Simulation summary

DFT (r2SCAN) predicts that Sc4Ni2Rh (space group R-3m, #166) has a density of states at the Fermi level of 0.49 per eV per atom. DFT (r2SCAN) predicts that Ca3CuIn3Si2 (space group P-62m) has a density of states at the Fermi level of 0.19 per eV per atom. DFT (r2SCAN) predicts that UCu4Al8 (space group I4/mmm, #139) has a density of states at the Fermi level of 0.26 per eV per atom. DFT (r2SCAN) predicts that trigonal V6C5 has a density of states at the Fermi level of 0.51 per eV per atom. DFT (r2SCAN) predicts that LaMgSi2 (space group I4_1/amd, #141) has a density of states at the Fermi level of 0.22 per eV per atom. DFT (r2SCAN) gives Er3Cu4Si4 (space group Immm, #71) a density of states at the Fermi level of 0.20 per eV per atom. DFT (r2SCAN) predicts that NdNiC2 (space group Amm2, #38) has a density of states at the Fermi level of 0.38 per eV per atom. r2SCAN+U gives NiSbO2 (space group R-3m, #166) a density of states at the Fermi level of 0.20 per eV per atom.